Relaxed structures from a DFT study of Sn at the Σ9 (114)[1-10] symmetric tilt grain boundary in fcc Ir

They can include metastable forms and reference structures, such as a clean host or a free molecule. Learned potentials proposed many of the starting structures, and made any amorphous part.

A slab (Ir199Sn), relaxed in r2SCAN with the first 36 atoms held:
200
Lattice="10.8752 0 0 5.4376 11.5349 0 0 0 35.73" pbc="T T F"
Ir 2.04 4.224 15.573
Ir 4.759 4.224 15.573
Ir 7.477 4.224 15.573
Ir 10.196 4.224 15.573
Ir 6.118 8.422 16.151
Ir 8.837 8.422 16.151
Ir 11.555 8.422 16.151
Ir 14.274 8.422 16.151
Ir 2.04 1.862 16.715
Ir 4.759 1.862 16.715
Ir 7.477 1.862 16.715
Ir 10.196 1.862 16.715
Ir 4.759 6.303 17.214
Ir 7.477 6.303 17.214
Ir 10.196 6.303 17.214
Ir 12.915 6.303 17.214
Ir 4.759 9.906 17.844
Ir 7.477 9.906 17.844
Ir 10.196 9.906 17.844
Ir 12.915 9.906 17.844
Ir 3.399 4.138 17.882
Ir 6.118 4.138 17.882
Ir 8.837 4.138 17.882
Ir 11.555 4.138 17.882
Ir 0.68 0.536 18.513
Ir 3.399 0.536 18.513
Ir 6.118 0.536 18.513
Ir 8.837 0.536 18.513
Ir 6.118 7.629 19.012
Ir 8.837 7.629 19.012
Ir 11.555 7.629 19.012
Ir 14.274 7.629 19.012
Ir 2.04 2.655 19.575
Ir 4.759 2.655 19.575
Ir 7.477 2.655 19.575
Ir 10.196 2.655 19.575
Sn 11.557 2.019 6.125
Ir 3.487 1.817 6.464
Ir 6.119 1.845 6.506
Ir 8.752 1.817 6.464
Ir 7.493 10.981 7.03
Ir 10.186 11.032 7.016
Ir 12.931 11.032 7.017
Ir 15.625 10.982 7.03
Ir 4.745 4.011 7.608
Ir 7.493 4.01 7.608
Ir 2.057 4.078 7.632
Ir 10.181 4.079 7.633
Ir 6.12 8.847 7.998
Ir 11.557 8.842 8.011
Ir 8.836 8.871 7.997
Ir 14.279 8.871 7.998
Ir 2.015 1.546 8.625
Ir 10.222 1.547 8.625
Ir 4.734 1.545 8.669
Ir 7.502 1.546 8.668
Ir 3.41 6.079 8.784
Ir 6.12 6.06 8.781
Ir 8.83 6.08 8.783
Ir 11.558 6.079 8.771
Ir 7.476 10.557 9.533
Ir 10.199 10.555 9.521
Ir 12.914 10.555 9.521
Ir 15.639 10.557 9.534
Ir 6.118 3.502 9.848
Ir 11.556 3.501 9.837
Ir 3.39 3.496 9.853
Ir 8.846 3.496 9.854
Ir 4.761 7.954 10.169
Ir 7.476 7.954 10.169
Ir 10.195 7.964 10.172
Ir 12.918 7.964 10.173
Ir 0.681 0.917 10.855
Ir 3.406 0.9 10.881
Ir 6.119 0.898 10.871
Ir 8.832 0.899 10.881
Ir 4.758 5.457 11.092
Ir 7.478 5.456 11.091
Ir 10.198 5.464 11.096
Ir 12.913 5.464 11.096
Ir 6.119 9.924 11.73
Ir 8.832 9.914 11.727
Ir 11.556 9.913 11.725
Ir 14.279 9.914 11.727
Ir 2.041 2.855 12.107
Ir 4.761 2.86 12.102
Ir 7.476 2.86 12.102
Ir 10.196 2.856 12.107
Ir 6.119 7.395 12.469
Ir 8.839 7.389 12.471
Ir 11.557 7.39 12.475
Ir 14.274 7.389 12.471
Ir 2.036 0.294 13.162
Ir 4.75 0.294 13.153
Ir 7.488 0.294 13.153
Ir 10.202 0.294 13.162
Ir 3.399 4.801 13.338
Ir 6.118 4.801 13.339
Ir 8.836 4.801 13.338
Ir 11.556 4.797 13.339
Ir 4.759 9.325 14.006
Ir 7.478 9.325 14.006
Ir 10.197 9.326 14.007
Ir 12.915 9.327 14.007
Ir 3.398 2.229 14.402
Ir 6.119 2.228 14.397
Ir 8.838 2.229 14.402
Ir 11.556 2.227 14.403
Ir 4.759 6.698 14.643
Ir 7.477 6.698 14.643
Ir 10.196 6.699 14.643
Ir 12.915 6.699 14.643
Ir 11.555 11.228 15.529
Ir 6.117 11.212 15.572
Ir 8.839 11.205 15.575
Ir 14.271 11.204 15.575
Ir 4.758 5.44 20.16
Ir 7.477 5.44 20.16
Ir 10.195 5.439 20.161
Ir 12.914 5.439 20.161
Ir 6.117 9.986 20.154
Ir 8.836 9.987 20.154
Ir 11.555 9.986 20.153
Ir 14.274 9.987 20.154
Ir 0.68 0.93 21.085
Ir 3.399 0.93 21.085
Ir 6.118 0.93 21.085
Ir 8.837 0.93 21.085
Ir 4.759 7.993 21.326
Ir 7.478 7.992 21.326
Ir 10.197 7.992 21.327
Ir 12.915 7.992 21.326
Ir 3.4 3.554 21.722
Ir 6.118 3.554 21.722
Ir 8.837 3.554 21.722
Ir 11.556 3.555 21.721
Ir 7.478 10.566 22.386
Ir 10.196 10.566 22.387
Ir 12.915 10.566 22.387
Ir 15.633 10.566 22.386
Ir 3.4 6.055 22.56
Ir 6.119 6.055 22.56
Ir 8.837 6.055 22.56
Ir 11.556 6.055 22.56
Ir 2.04 1.621 23.258
Ir 4.759 1.621 23.258
Ir 7.478 1.621 23.258
Ir 10.197 1.621 23.258
Ir 6.119 8.621 23.618
Ir 8.837 8.621 23.618
Ir 11.556 8.621 23.618
Ir 14.275 8.621 23.618
Ir 2.04 4.145 24.004
Ir 4.759 4.145 24.004
Ir 7.478 4.145 24.004
Ir 10.197 4.145 24.004
Ir 6.118 11.227 24.632
Ir 8.836 11.227 24.632
Ir 11.556 11.227 24.632
Ir 14.275 11.227 24.632
Ir 4.76 6.668 24.853
Ir 7.478 6.668 24.853
Ir 10.197 6.667 24.853
Ir 12.916 6.667 24.853
Ir 3.399 2.188 25.564
Ir 6.118 2.188 25.564
Ir 8.837 2.188 25.564
Ir 11.556 2.188 25.564
Ir 4.759 9.272 25.868
Ir 7.478 9.272 25.868
Ir 10.197 9.273 25.868
Ir 12.916 9.273 25.868
Ir 3.401 4.786 26.21
Ir 6.119 4.786 26.21
Ir 8.838 4.786 26.21
Ir 11.557 4.786 26.21
Ir 2.042 0.29 26.946
Ir 4.761 0.29 26.947
Ir 7.479 0.29 26.946
Ir 10.198 0.29 26.946
Ir 6.118 7.313 27.065
Ir 8.837 7.313 27.065
Ir 11.556 7.313 27.065
Ir 14.275 7.313 27.065
Ir 2.041 3.092 27.73
Ir 4.76 3.092 27.73
Ir 7.479 3.092 27.73
Ir 10.197 3.092 27.73
Ir 6.119 9.776 28.119
Ir 8.838 9.776 28.119
Ir 11.557 9.776 28.119
Ir 14.276 9.776 28.119
Ir 3.401 5.277 28.711
Ir 6.12 5.277 28.712
Ir 8.839 5.277 28.711
Ir 11.558 5.277 28.711
Ir 4.76 7.607 29.228
Ir 7.479 7.607 29.228
Ir 10.198 7.607 29.228
Ir 12.916 7.607 29.228

A slab (Ir199Sn), relaxed in r2SCAN with the first 36 atoms held:
200
Lattice="10.8752 0 0 5.4376 11.5349 0 0 0 35.73" pbc="T T F"
Ir 2.04 4.224 15.573
Ir 4.759 4.224 15.573
Ir 7.477 4.224 15.573
Ir 10.196 4.224 15.573
Ir 6.118 8.422 16.151
Ir 8.837 8.422 16.151
Ir 11.555 8.422 16.151
Ir 14.274 8.422 16.151
Ir 2.04 1.862 16.715
Ir 4.759 1.862 16.715
Ir 7.477 1.862 16.715
Ir 10.196 1.862 16.715
Ir 4.759 6.303 17.214
Ir 7.477 6.303 17.214
Ir 10.196 6.303 17.214
Ir 12.915 6.303 17.214
Ir 4.759 9.906 17.844
Ir 7.477 9.906 17.844
Ir 10.196 9.906 17.844
Ir 12.915 9.906 17.844
Ir 3.399 4.138 17.882
Ir 6.118 4.138 17.882
Ir 8.837 4.138 17.882
Ir 11.555 4.138 17.882
Ir 0.68 0.536 18.513
Ir 3.399 0.536 18.513
Ir 6.118 0.536 18.513
Ir 8.837 0.536 18.513
Ir 6.118 7.629 19.012
Ir 8.837 7.629 19.012
Ir 11.555 7.629 19.012
Ir 14.274 7.629 19.012
Ir 2.04 2.655 19.575
Ir 4.759 2.655 19.575
Ir 7.477 2.655 19.575
Ir 10.196 2.655 19.575
Ir 3.402 1.855 6.501
Ir 6.098 1.934 6.514
Ir 8.858 1.933 6.514
Ir 11.555 1.856 6.501
Sn 12.917 10.916 6.645
Ir 10.088 11.034 6.98
Ir 15.746 11.033 6.98
Ir 7.478 11.055 6.998
Ir 2.041 4.033 7.622
Ir 4.756 4 7.597
Ir 7.478 3.992 7.598
Ir 10.201 4.001 7.598
Ir 11.526 8.822 8.031
Ir 14.306 8.823 8.031
Ir 6.119 8.85 8.006
Ir 8.838 8.851 8.006
Ir 4.763 1.525 8.66
Ir 7.478 1.537 8.664
Ir 10.192 1.524 8.66
Ir 2.04 1.553 8.666
Ir 3.401 6.056 8.78
Ir 6.119 6.083 8.793
Ir 8.84 6.082 8.793
Ir 11.557 6.055 8.78
Ir 7.479 10.556 9.521
Ir 10.202 10.562 9.499
Ir 12.916 10.578 9.492
Ir 15.631 10.562 9.499
Ir 3.402 3.5 9.858
Ir 6.116 3.528 9.858
Ir 8.839 3.528 9.857
Ir 11.553 3.499 9.858
Ir 4.753 7.959 10.177
Ir 7.478 7.964 10.174
Ir 10.203 7.958 10.178
Ir 12.916 7.976 10.152
Ir 0.677 0.903 10.874
Ir 3.404 0.903 10.873
Ir 6.129 0.896 10.866
Ir 8.828 0.897 10.866
Ir 4.76 5.453 11.095
Ir 7.477 5.465 11.093
Ir 10.195 5.453 11.095
Ir 12.915 5.457 11.091
Ir 6.12 9.92 11.721
Ir 8.835 9.92 11.722
Ir 11.552 9.906 11.73
Ir 14.278 9.907 11.73
Ir 2.04 2.856 12.107
Ir 4.759 2.853 12.109
Ir 7.478 2.855 12.103
Ir 10.196 2.853 12.108
Ir 6.115 7.392 12.475
Ir 8.841 7.392 12.475
Ir 11.556 7.385 12.471
Ir 14.275 7.385 12.472
Ir 2.041 0.29 13.167
Ir 4.761 0.291 13.168
Ir 7.478 0.292 13.168
Ir 10.195 0.291 13.168
Ir 3.4 4.8 13.34
Ir 6.12 4.799 13.341
Ir 8.835 4.799 13.341
Ir 11.556 4.799 13.34
Ir 4.756 9.319 13.992
Ir 7.478 9.316 13.997
Ir 10.2 9.319 13.992
Ir 12.916 9.326 14.005
Ir 3.399 2.227 14.402
Ir 6.118 2.228 14.4
Ir 8.837 2.228 14.4
Ir 11.557 2.228 14.402
Ir 4.756 6.697 14.644
Ir 7.477 6.694 14.648
Ir 10.198 6.697 14.644
Ir 12.915 6.696 14.641
Ir 6.117 11.203 15.567
Ir 8.836 11.203 15.566
Ir 11.555 11.209 15.569
Ir 14.273 11.21 15.568
Ir 4.758 5.438 20.159
Ir 7.477 5.44 20.16
Ir 10.196 5.437 20.159
Ir 12.914 5.439 20.16
Ir 6.117 9.987 20.154
Ir 8.836 9.987 20.154
Ir 11.555 9.986 20.154
Ir 14.274 9.987 20.154
Ir 0.68 0.93 21.085
Ir 3.399 0.93 21.085
Ir 6.118 0.93 21.085
Ir 8.837 0.93 21.085
Ir 4.759 7.993 21.326
Ir 7.478 7.993 21.326
Ir 10.196 7.993 21.326
Ir 12.915 7.992 21.326
Ir 3.4 3.554 21.722
Ir 6.119 3.554 21.722
Ir 8.837 3.554 21.722
Ir 11.556 3.554 21.722
Ir 7.477 10.566 22.387
Ir 10.196 10.567 22.387
Ir 12.915 10.567 22.387
Ir 15.634 10.567 22.387
Ir 3.4 6.055 22.559
Ir 6.119 6.055 22.559
Ir 8.837 6.055 22.559
Ir 11.556 6.055 22.559
Ir 2.041 1.621 23.258
Ir 4.759 1.621 23.258
Ir 7.478 1.621 23.258
Ir 10.197 1.621 23.258
Ir 6.118 8.621 23.618
Ir 8.838 8.621 23.618
Ir 11.556 8.621 23.618
Ir 14.275 8.621 23.618
Ir 2.04 4.145 24.004
Ir 4.759 4.145 24.004
Ir 7.478 4.145 24.004
Ir 10.197 4.145 24.004
Ir 6.118 11.227 24.632
Ir 8.837 11.227 24.632
Ir 11.556 11.227 24.632
Ir 14.274 11.227 24.632
Ir 4.76 6.668 24.853
Ir 7.478 6.668 24.853
Ir 10.197 6.668 24.853
Ir 12.916 6.668 24.853
Ir 3.399 2.189 25.564
Ir 6.118 2.189 25.564
Ir 8.837 2.189 25.564
Ir 11.556 2.189 25.564
Ir 4.759 9.273 25.868
Ir 7.478 9.273 25.868
Ir 10.197 9.273 25.868
Ir 12.916 9.273 25.868
Ir 3.401 4.786 26.21
Ir 6.119 4.786 26.21
Ir 8.838 4.786 26.21
Ir 11.557 4.786 26.21
Ir 2.042 0.29 26.947
Ir 4.761 0.29 26.947
Ir 7.479 0.29 26.946
Ir 10.198 0.29 26.947
Ir 6.119 7.313 27.065
Ir 8.837 7.313 27.065
Ir 11.556 7.313 27.065
Ir 14.275 7.313 27.065
Ir 2.041 3.092 27.73
Ir 4.76 3.093 27.73
Ir 7.479 3.093 27.73
Ir 10.197 3.092 27.73
Ir 6.119 9.776 28.119
Ir 8.838 9.776 28.119
Ir 11.557 9.776 28.119
Ir 14.276 9.776 28.119
Ir 3.401 5.277 28.712
Ir 6.12 5.277 28.712
Ir 8.839 5.277 28.711
Ir 11.558 5.277 28.712
Ir 4.76 7.607 29.228
Ir 7.479 7.607 29.228
Ir 10.198 7.607 29.228
Ir 12.916 7.607 29.228
